First-principles data

At the r2SCAN+rVV10 level, tetragonal (P42/nmc) HfO2 with Ce on 6.25% of the cation sites (clamped to the polar phase's (111) plane at +1% biaxial strain, in its own lowest orientation, one quasi-random Hf30Ce2O64 cell) (remark: the tetragonal cell is distorted, and is tetragonal only on average; the atoms moved further after the cell was relaxed, which leaves some stress) shows a Ce effective coordination number of 7.4, an average bond distance of Ce to its bonded neighbors of 2.295 angstrom, a Hf effective coordination number of 6.4, an average bond distance of Hf to its bonded neighbors of 2.126 angstrom, an O effective coordination number of 3.2 and an average bond distance of O to its bonded neighbors of 2.136 angstrom. According to transition-state theory on RPBE with PBEsol's prefactor, a single Pt adatom on Pt(110) (remark: the same calculation in r2SCAN+rVV10 missed its lab check on barriers) has a jump rate per path along the easiest diffusion direction at 25 °C of 0.00050 s⁻¹, a jump rate per path along the easiest diffusion direction at 100 °C of 0.70 s⁻¹, a jump rate per path along the easiest diffusion direction at 250 °C of 2700 s⁻¹ and a jump rate per path along the easiest diffusion direction at 400 °C of 260000 s⁻¹. According to LDA, a bilayer of WSSe (S-W-Se from the bottom) sliding from AbA BcB to AbA CaC stacking (stacking notation starts at the bottom, capitals mark anions) (remark: not checked against measurements; the LDA lacks long-range dispersion) has an interlayer binding energy (in AbA BcB stacking) of 12.99 meV/Å². At the r2SCAN+rVV10 level, amorphous InGaZnO4 bearing 6.9 OH per nm², with adsorbed BF3 (molecular adsorbate, areal density 0.86 nm⁻²) (remark: not checked against measurements; partly dissociated, with a bond stretched by over 18%; one small patch, and a learned potential made the glass; the surface is metastable, as it has a lower form; a bond of the surface opens) shows an adsorbate binding energy E_b (more negative = stronger binding) of -1.90 eV. According to a collision-limit estimate on r2SCAN-D4//PBE0-D3(BJ), the gas-phase reaction TiF3Cl → TiF2Cl + F (remark: not checked against measurements) has a log10 of an upper bound on the high-pressure rate constant in s⁻¹ at 200 °C of -45.5, a log10 of an upper bound on the high-pressure rate constant in s⁻¹ at 300 °C of -34.5 and a log10 of an upper bound on the high-pressure rate constant in s⁻¹ at 400 °C of -26.8. At the rev-vdW-DF2//r2SCAN+rVV10 level, OH/a-Al2O3 (7.2 F nm⁻²) (molecular adsorbate, areal density 0.90 nm⁻²) (remark: not checked against measurements; one small patch, and a learned potential made the glass; the surface is metastable, as it has a lower form) shows an adsorbate binding energy E_b (more negative = stronger binding) of -2.17 eV. At the r2SCAN level, the point defect Au(Si) in β-silicon nitride (q = -3, Au displaced from the lattice site after relaxation) shows a minimum principal value of the onsite force-constant tensor Φ_ii of the gold atom of 5.5 eV/Å², an intermediate principal value of the onsite force-constant tensor Φ_ii of the gold atom of 13.9 eV/Å² and a maximum principal value of the onsite force-constant tensor Φ_ii of the gold atom of 31.4 eV/Å². According to PBEsol, a 5-atom Sb cluster on Ti(0001) (lowest form found, unreacted with the surface) (remark: the same calculation in r2SCAN+rVV10 missed its lab check; the program warned about an electronic state; the slab's magnetism may be an artefact) has an E_b = [n E_adatom/slab − E_cluster/slab − (n − 1) E_slab]/n of -0.03 eV, an energy required to detach a single atom from the cluster onto the bare surface as an isolated adatom of -0.03 eV, an E_b/n relative to isolated gas-phase atoms (positive = bound) of 4.81 eV and a reaction energy for dissociation into adsorbed fragments of 3 and 2 atoms of -0.13 eV. At the r2SCAN+rVV10//rev-vdW-DF2 level, Co(EtCp)2 adsorbed on Co(0001) (remark: the same calculation in rev-vdW-DF2 missed its lab check) shows an adsorption energy ΔE_ads (exothermic negative) of -1.84 eV and a formation energy relative to Co(s), CH4(g) and H2(g) of 14.47 eV. According to r2SCAN (VASP), Si on Al's site at the intrinsic stacking fault on (111) in Al (Fm-3m) (relative to its site in the bulk) (remark: not checked against measurements) has a site energy ΔE in a hexagonal (ABA) stacking environment, 1.2 Å from the central plane of the planar defect of -0.043 eV, a site energy at 3.5 Å from the fault center (cubic stacking) of -0.002 eV, a site energy at 5.8 Å from the fault center (cubic stacking) of -0.016 eV and a site energy at 10.4 Å from the fault center (cubic stacking) of 0.004 eV. At the transition-state theory on HSE06-D3(BJ)//r2SCAN+rVV10 level, the reaction SiH3Cl(g) → SiH3* + Cl* (dissociative adsorption) at the two atoms of one dimer (bare Si and bare Si) on otherwise chlorine-terminated Si(001)-2×1 surface (simulation box cross-sectional area: 2.36 nm2) (remark: r2SCAN+rVV10 missed its lab check on barriers) shows a log10 of the gas-surface reaction rate per available site (s⁻¹) at a reactant partial pressure of 1 Torr and 800 °C of 4.5, a log10 of the gas-surface reaction rate per available site (s⁻¹) at a reactant partial pressure of 1 Torr and 1000 °C of 4.2, a log10 of the first-order rate constant in s⁻¹ for barrier crossing from the adsorbed state at 400 °C of 10.8, a log10 of the first-order rate constant in s⁻¹ for barrier crossing from the adsorbed state at 600 °C of 11.1, a log10 of the first-order rate constant in s⁻¹ for barrier crossing from the adsorbed state at 800 °C of 11.3 and a log10 of the first-order rate constant in s⁻¹ for barrier crossing from the adsorbed state at 1000 °C of 11.4. At the r2SCAN level, MnP-type NiSi(010) with 7.9 O atoms per nm², deposited at random and annealed (mean of 2 samples, 114 Å² surface cell) shows a d(Ni–O), mean over bonds between added atoms and substrate of 2.01 angstrom and a d(Si–O), mean over bonds between added atoms and substrate of 1.67 angstrom.